First-principles data

tetragonal CaRuFeSi2 (space group #119), osmium dopant on an iron site, sublattice concentration 1/5 / r2SCAN / ΔE_sub: -0.95 eV
rhombohedral Ge6SnTe8 (space group #148), free-standing 2D crystal, thickness of 2 layers / N12 / electron affinity χ: 4.56 eV
Ba3Pd3Cu, (001)-oriented film, approximately 15 Å thick, indexed in the ordered unit cell, with Au on the outermost Pd sites / r2SCAN / work function: 2.26 eV
trigonal RuNi2Al3 (space group #164), neutral aluminum antisite on the ruthenium site, vs. pure elements, 36 atoms/cell / MS-PBEl (remark: doubtful: it includes the strain energy of another functional's geometry) / defect formation enthalpy ΔHf: 1.56 eV
tetragonal Y5Ag2In (space group #140), magnesium dopant on an indium site, sublattice concentration 1/4 / r2SCAN / mean density of states in a window of roughly ±0.4 eV centred on EF: 1.118 states/eV per atom
(10-11) rhombohedral RhPt surface (space group #166), 7.0 Å thin film / WC / work function: 5.32 eV
(11-20) trigonal PtPd2Te3Se3 surface (space group #156), 7.8 Å thin film / WC / mean density of states in a window of roughly ±0.2 eV centred on EF: 0.445 states/eV per atom
Rb4HfTe4 (space group I-42m), (110) surface, 15.7 Å film / N12 (remark: doubtful: it includes the strain energy of another functional's geometry) / specific surface energy: 0.15 J/m²
K2NaSbO4 (space group I-4) / PBEsol / C33: 23.68 GPa / C44: 12.61 GPa / Poisson's ratio (Voigt–Reuss–Hill average): 0.373 / longitudinal sound velocity vl (polycrystalline): 3.405 km s⁻¹ / shear sound speed (polycrystalline): 1.534 km s⁻¹ / θD from elastic constants: 195.5 K
CrB-type YGe (space group Cmcm), (100) surface, 6.4 Å film / HSE06 / work function: 3.91 eV
tetragonal Y4Co4InGa (space group #83) / PBEsol / mean density of states in a window of roughly ±0.4 eV centred on EF: 0.947 states/eV per atom / electron spin polarization in an energy window around EF: -14.26 % / isotropic shear modulus μ (Hill approximation): 39.48 GPa / E_Hill: 103.8 GPa / maximum zone-centre vibrational frequency of the computational cell: 253.2 1/cm / largest atomic spin magnetic moment: 0.462 μ_B
triclinic NaAgCl6 (space group #2), neutral lithium at an interstitial site, 32-atom supercell / PBEsol (remark: doubtful) / total spin moment per cell: 0.000 μ_B / largest atomic spin magnetic moment: 0.000 μ_B
orthorhombic ZrTiTa2Ge2 (space group #63) / PET-OMat-S (machine-learned potential) / atomic volume: 18.1 Å3/atom
Ti3CoPd2 (space group P4/mmm), neutral Ti-on-Pd antisite, 24-atom cell / AM05 / mean density of states in a window of roughly ±0.4 eV centred on EF: 1.244 states/eV per atom / largest atomic spin magnetic moment: 0.002 μ_B
Nb2Co2SiGe (space group P-4m2) / OFR2 (remark: doubtful) / hole effective mass mh* harmonically averaged over directions: 0.576 m_0
tetragonal YRu2Zn2C (space group #123), phosphorus dopant on a carbon site, sublattice concentration 1/4 / r2SCAN / ΔE_sub: -1.04 eV
Pt2Ag3 (space group I4/mmm), (001) surface, 10.3 Å film / v2-sregTM / mean density of states in a window of roughly ±0.2 eV centred on EF: 0.454 states/eV per atom
(100) monoclinic W2Mo9 surface (space group #12), 9.6 Å thin film / PBEsol / theoretical Eg: 0.00 eV
D022 TaAl3 (space group #139), silver dopant on an aluminum site (site 1 of 2), sublattice concentration 1/27 / BEEF-vdW / mean density of states in a window of roughly ±0.4 eV centred on EF: 0.247 states/eV per atom
(100) tetragonal CsK2OsO4 surface (space group #119), 6.4 Å thin film / PBEsol / specific surface energy: 0.33 J/m²
tetragonal La2YRh4Sb3 (space group #115), neutral rhodium vacancy (site 2 of 3), vs. pure elements, 30 atoms/cell / r2SCAN+D3(BJ)-ATM / defect formation enthalpy ΔHf: 0.97 eV
monoclinic Hf2TaSe4Te2 (space group #12), free-standing 2D crystal, thickness of 2 layers / r2SCAN+D3(BJ) / mean nearest-neighbour distance: 2.668 angstrom / thickness d from the bottommost to the topmost atom: 10.34 angstrom / mean spacing of neighbouring layers: 6.599 angstrom
trigonal Cd5ZnS4Se2 (space group #156), neutral sulfur vacancy (site 4 of 4), 36-atom supercell / HSE06 / theoretical maximum gap around the Fermi energy: 1.720 eV / theoretical electronic gap between occupied and empty levels: 1.720 eV
(100) tetragonal SmMnSi surface (space group #129), 5.9 Å thin film / PBEsol+SOC / theoretical Eg: 0.00 eV